Simulation summary

We ran r2SCAN on Li₅Ni₃O₈ (Cm) and found that its magnetization M is 0.0 μ_B/atom.
When ReMn₆Ir₆ (P4/mmm) is calculated with r2SCAN, the magnetization M is 0.0 μ_B/atom.
We ran r2SCAN on RbKSrWO5 (P4/nmm) and found that its magnetization M is 0.0 μ_B/atom.
We ran optB86b-vdW on rock-salt SnSe (Fm3̄m) and found that its magnetization M is 0.0 μ_B/atom.
When Ba2CeMoO6 (P4/mnc) is calculated with r2SCAN+U, the magnetization M is 0.0 μ_B/atom.
We ran PBE on RbSbF₆ (I4₁) and found that its magnetization M is 0.0 μ_B/atom.
When Cs₂GeBr₆ (Fm3̄m) is calculated with r2SCAN+rVV10, the magnetization M is 0.0 μ_B/atom.
We ran vdW-DF-cx on Sm(OH)F₂·H₂O (Amm2) (remark: 4f moments left out) and found that its magnetization M is 0.0 μ_B/atom.